When Sc₃Ni₂Cu₃ in P6̄2m, No. 189 is calculated with PBEsol, the cell volume per atom is 15.2 A^3/atom. When V₆Ir₃Rh in Amm2, No. 38 is calculated with PBEsol, the calculated bandgap is 0.00 eV. We ran r²SCAN+D3(BJ) on a Sb atom occupying a Te lattice site (Sb_Te) (site 3 of 3) in monoclinic tantalum ditelluride in C2/m, No. 12 (site fraction 1/18) and found that its electronic DOS in a window of about ±0.4 eV centered on the Fermi energy is 0.395 states/eV per atom. We ran PET-MAD-S 1.6 (machine-learned potential) on a neutral vacancy on the Li sublattice (V_Li) in Li₂HgHF₆ in C2/m, No. 12 (supercell size: 30 atoms, reference: pure elements) and found that its ΔEf is 6.48 eV. We ran r2SCAN on Al₂B₄As₃PSb₂ in Cm, No. 8 and found that its ΔHf is -0.01 eV/atom. When Ir₂Cu₂S₅O in P1, No. 1 is calculated with r2SCAN, the cell volume per atom is 16.2 A^3/atom. We ran optPBE-vdW on Y₃RhAgPdGa₃ in P6̄, No. 174 and found that its cell volume per atom is 20.3 A^3/atom. When the (010) surface of Ag3O4 in P21/c (9.2 Å film) is calculated with LDA, the electronic DOS in a window of about ±0.2 eV centered on the Fermi energy is 0.599 states/eV per atom.